First-principles data

At the HSE06@PBE level, a two-dimensional (2D) nanosheet of tetragonal gold monobromide (space group #138) (1 ML) shows an E_vac − E_VBM of 5.81 eV.
At the BLYP+D3 level, N substituting for O in normal spinel Zn2SnO4 (space group Fd-3m) (6.25% N) shows a M_tot per cell of 1 μ_B and a largest local spin magnetic moment μ_spin of 0.558 μ_B.
According to r²SCAN, tetragonal YLuB4C4 (space group #83) has a theoretical band gap Eg of 0.00 eV.
According to GGA-PBEsol, a neutral Ti-on-Zr antisite in HfZrTiN3 (space group Imm2) (30-atom cell) has a mean outward relaxation of the nearest neighbours around the defect of -0.051 angstrom and a largest displacement magnitude among host-lattice atoms of 0.060 angstrom.
According to r²SCAN, Ti2VTa2C5 (space group R-3m) has an electronic density of states near the Fermi level (within about 0.4 eV) of 0.319 states/eV per atom.
According to LDA, substitutional gold on the zinc site (Au_Zn) (site 2 of 2) in trigonal Cd4Zn2SSe5 (space group #156) (substituted fraction x = 1/6) has a theoretical widest band gap in the vicinity of the Fermi level of 0.331 eV and a theoretical E_gap (HOMO-LUMO) of 0.000 eV.
At the LDA level, the rhombohedral SrCaBr4 (11-20) surface (space group #166) (7.8 Å thick layer) shows an electron affinity χ of 1.68 eV.
At the LAK level, the (10-10) surface of wurtzite AlN (space group P63mc) (10.8 Å film) shows an E_vac − E_VBM of 5.87 eV. Experiment gives AlN (P63mc) an ionisation energy of 9.5 eV (air-exposed epitaxial film, unchanged after sputter and anneal, synchrotron ARUPS).
At the GGA-PBE level, the rhombohedral Li4SrP2 (10-10) surface (space group #166) (3.7 Å thick layer) (remark: doubtful: it includes the strain energy of another functional's geometry) shows a specific surface energy of 0.81 J/m^2.
At the optB86b-vdW level, the (001) surface of Sr2CuO3 (space group Immm) (6.3 Å film) (remark: doubtful: it includes the strain energy of another functional's geometry) shows a specific surface energy of 0.79 J/m^2.
At the r²SCAN level, substitutional indium on the silicon site (In_Si) in tetragonal ScVSi2S2 (space group #99) (substituted fraction x = 1/8) (remark: doubtful) shows a M_tot per cell of 5.523 μ_B.
At the SevenNet-0 (machine-learned potential) level, CoNiGeSi (space group P21/m) shows a frequency of the lowest Γ-point optical mode (negative values denote imaginary frequencies) of 98.05 cm^-1.
According to LDA, the neutral niobium vacancy (V_Nb) in rhombohedral ZrNbCN (space group #160) (supercell of 28 atoms) has an electronic density of states near the Fermi level (within about 0.4 eV) of 0.259 states/eV per atom.
According to r²SCAN, the orthorhombic NbWO4 (100) surface (space group #65) (14.0 Å thick layer) has a theoretical band gap Eg of 0.00 eV.
At the LDA level, neutral antisite indium on the aluminum sublattice (In_Al) (site 1 of 2) in rhombohedral InAl2GaS6 (space group #146) (relative to the pure elements, supercell of 30 atoms) shows an energy of formation of 1.48 eV.
According to HSE, a (110) film of InP (about 8 Å thick) (remark: doubtful: this k-mesh is coarse for a metal) has a work function φ of 4.97 eV.